{"compound": "hexagonal TiMoSSe3", "space_group": "P-6m2", "system": "Sb dopant on a Ti site, 1 in 6", "method": "r2SCAN+D3(BJ)", "substitution energy [eV]": 4.5}
{"compound": "tetragonal intermetallic Co2PdNi2", "space_group": "I4/mmm", "system": "(101) surface plane, 10.0 Å film", "method": "DFT (PBEsol)", "density of states N(E) averaged over approximately E_F ± 0.2 eV [states/eV per atom]": 1.189, "degree of spin polarisation around E_F [%]": -73.84, "maximum atom-resolved spin moment [Bohr magnetons]": 1.973}
{"compound": "tetragonal intermetallic Ta5VMo4", "space_group": "P4/mmm", "system": "(110) surface plane, 6.8 Å film", "method": "WC", "density of states N(E) averaged over approximately E_F ± 0.2 eV [states/eV per atom]": 1.136}
{"compound": "monoclinic V2CrS6 (vanadium chromium sulfide)", "space_group": "C2/m", "system": "two-dimensional crystal, 2 layers", "method": "GAM", "remark": "doubtful: the cells may differ in a second way, such as a distortion that only some of them made, so their differences needn't come from the stated change", "electron work function [eV]": 5.8}
{"compound": "hexagonal YSi2 (yttrium disilicide)", "space_group": "P6/mmm", "system": "(10-11) surface plane, 13.1 Å film", "method": "r2SCAN+SOC", "remark": "doubtful: it includes the strain energy of another functional's geometry", "surface energy per unit area [J/m2]": 0.6}
{"compound": "monoclinic InGa3Se3S", "space_group": "Pm", "method": "r2SCAN+D3(BJ)", "length of lattice vector a [Å]": 6.538, "lattice parameter b [Å]": 3.771, "c-axis lattice parameter [Å]": 8.409, "theoretical density [g/cm3]": 4.933, "average nearest-neighbor distance ⟨d_NN⟩ [Å]": 2.431, "cell angle beta (conventional cell) [degrees]": 105.7}
{"compound": "trigonal intermetallic Au3Ag2In4", "space_group": "P3m1", "method": "HSEsol", "remark": "doubtful", "density of states N(E) averaged over approximately E_F ± 0.2 eV [states/eV per atom]": 0.302}
{"compound": "rhombohedral intermetallic Au2CuZn4", "space_group": "R-3m", "system": "(0001) surface plane, 13.6 Å film", "method": "r2SCAN meta-GGA", "electron work function [eV]": 4.1}
{"compound": "GaAl7P4As4", "space_group": "Cm", "system": "Pb substituting for Al (site 3 of 7), 14.3% Pb", "method": "HSE06 hybrid DFT", "calculated largest spacing between adjacent energy levels near the Fermi level [eV]": 1.134, "calculated occupied-unoccupied gap [eV]": 0.000}
{"compound": "tetragonal intermetallic Y3CuZn2", "space_group": "P4/mmm", "method": "r2SCAN+SOC", "remark": "doubtful: it includes the strain energy of another functional's geometry", "heat of formation [eV atom⁻¹]": -0.3}
{"compound": "trigonal Cd4Hg2SeTe5", "space_group": "P3m1", "system": "neutral Cd on the Hg site (next to 1 Se and 3 Te), 36-atom cell, from the pure elements", "method": "PET-MAD-S 1.6 (machine-learned potential)", "formation energy [eV]": -0.8}
{"compound": "trigonal intermetallic Co7Cu3", "space_group": "P3m1", "method": "DFT-LDA", "density of states N(E) averaged over approximately E_F ± 0.4 eV [states/eV per atom]": 0.903, "degree of spin polarisation around E_F [%]": -37.77, "maximum atom-resolved spin moment [Bohr magnetons]": 1.563}
{"compound": "hexagonal SrTe (strontium monotelluride)", "space_group": "P6_3/mmc", "system": "(10-10) surface plane, 11.9 Å film", "method": "vdW-DF2", "valence band maximum below the vacuum level [eV]": 5.1}
{"compound": "Ba3Cu2Si4", "space_group": "C2/m", "method": "r2SCAN meta-GGA", "shortest interatomic contact [Å]": 2.386}
{"compound": "tetragonal NbSi4C5", "space_group": "I-4m2", "system": "neutral Si-site vacancy (site 2 of 2), 50-atom cell", "method": "DFT (PBEsol)", "remark": "doubtful: the cell isn't fully relaxed", "density of states N(E) averaged over approximately E_F ± 0.4 eV [states/eV per atom]": 0.231}
{"compound": "6R-tantalum(IV) selenide", "space_group": "R3m", "system": "Te dopant on a Se site (site 1 of 4), 1 in 16", "method": "rVV10", "remark": "doubtful: the cells may differ in a second way, such as a distortion that only some of them made, so their differences needn't come from the stated change", "substitution energy [eV]": 0.7}